{"formula": "titanium chromium nitride (Ti3CrN4)", "sg": "R-3m, No. 166", "case": "neutral titanium vacancy (V_Ti) (site 2 of 2), 32-site supercell", "xc": "DFT-r2SCAN", "mean density of states in a window of roughly ±0.4 eV centred on EF [states/eV per atom]": 0.298, "spin polarisation in the vicinity of the Fermi level [%]": -9.74, "total spin moment ms of the cell [μ_B]": 10.29, "highest spin magnetic moment among all atomic sites [μ_B]": 2.433}
{"formula": "dinickel germanide", "sg": "P6_3/mmc, No. 194", "case": "tin replacing germanium (Sn_Ge), on 1 of 12 sublattice sites", "xc": "DFT (LDA)", "mean density of states in a window of roughly ±0.4 eV centred on EF [states/eV per atom]": 0.586}
{"formula": "intermetallic MgZr6Al", "sg": "P4/mmm, No. 123", "case": "manganese replacing magnesium (Mn_Mg), on 1 of 4 sublattice sites", "xc": "DFT-PBEsol", "mean density of states in a window of roughly ±0.4 eV centred on EF [states/eV per atom]": 0.983, "spin polarisation in the vicinity of the Fermi level [%]": -0.91, "highest spin magnetic moment among all atomic sites [μ_B]": 3.709}
{"formula": "intermetallic Ba4MgAg2", "sg": "P6_3/mmc, No. 194", "case": "neutral magnesium-on-silver antisite defect (Mg_Ag), 42-site supercell", "xc": "DFT-PBEsol", "mean density of states in a window of roughly ±0.4 eV centred on EF [states/eV per atom]": 0.956}